Simulation summary

* zinc-blende boron nitride, Si-for-B substitution paired with a N vacancy, charge -1, spin 1/2, about C1 symmetry, nucleus: B with 3 N at 1.54 to 1.62 Å and 1 Si at 2.00 Å, 2.72 Å from the atom with the most spin: hybrid DFT (HSE06) (remark: in a test radical the isotropic part was over 25% off the all-electron value) principal ¹¹B hyperfine value (smallest in size) 25.7 MHz, principal ¹¹B hyperfine value (middle in size) 26.2 MHz, principal ¹¹B hyperfine value (largest in size) 40.8 MHz, core-polarization part of the isotropic ¹¹B hyperfine coupling -3.91 MHz
* w-aluminum nitride, B-for-Al substitution paired with a Si-for-Al substitution, charge 0, spin 1/2, about C1 symmetry, nucleus: B with 3 N at 1.59 Å and 1 Al at 2.46 Å, part of the defect and with the most spin: hybrid DFT (HSE06) (remark: in a test radical the isotropic part was over 25% off the all-electron value) principal ¹¹B hyperfine value (smallest in size) 66.4 MHz, principal ¹¹B hyperfine value (middle in size) 66.4 MHz, principal ¹¹B hyperfine value (largest in size) 165 MHz, core-polarization part of the isotropic ¹¹B hyperfine coupling -44.5 MHz
* β-silicon carbide, B-for-C substitution paired with an interstitial H atom, 3C polytype, charge +1, spin 1/2, about C2v symmetry, nucleus: B with 1 H at 1.18 Å and 4 Si at 2.01 to 2.03 Å, part of the defect and with the most spin: hybrid DFT (HSE06) (remark: probably depends on the cell's size; in a test radical the isotropic part was over 25% off the all-electron value) principal ¹¹B hyperfine value (smallest in size) -13.1 MHz, principal ¹¹B hyperfine value (middle in size) -13.2 MHz, principal ¹¹B hyperfine value (largest in size) 43.5 MHz, core-polarization part of the isotropic ¹¹B hyperfine coupling -25.2 MHz